Computed values

We ran r2SCAN on Pb2ZrRuO6 in P4/mmm and found that its density of states within about 0.2 eV of the Fermi level is 0.233 states/eV per atom, its spin polarisation near the Fermi level is -87.39 % and its largest spin moment on one atom is 1.550 μB.
When SnWTe4 in P2/m is calculated with LDA (VWN), the density of states within about 0.2 eV of the Fermi level is 0.523 states/eV per atom.
We ran r2SCAN on rhombohedral LuYAg₆ in R3̄m and found that its density of states within about 0.2 eV of the Fermi level is 0.531 states/eV per atom.
When trigonal PbGe₂SnTe₅ in P3m1 (P = 1 GPa) is calculated with LDA (remark: doubtful), the density of states within about 0.2 eV of the Fermi level is 0.506 states/eV per atom.
We ran rev-vdW-DF2 on monoclinic W₂MoSi₆ in C2/m (+1% biaxial strain parallel to (010)) and found that its density of states within about 0.2 eV of the Fermi level is 0.096 states/eV per atom.
When monoclinic TiMnSi₂ in P2₁ is calculated with r2SCAN, the density of states within about 0.2 eV of the Fermi level is 0.489 states/eV per atom, the spin polarisation near the Fermi level is 9.72 % and the largest spin moment on one atom is 1.692 μB.
When rhombohedral GeSb₂Se₂Te₂ in R3̄m (-1.5% biaxial strain parallel to (0001)) is calculated with r2SCAN+rVV10, the density of states within about 0.2 eV of the Fermi level is 0.135 states/eV per atom.
When NbWSi4 in C2/m is calculated with PBEsol, the density of states within about 0.2 eV of the Fermi level is 0.265 states/eV per atom.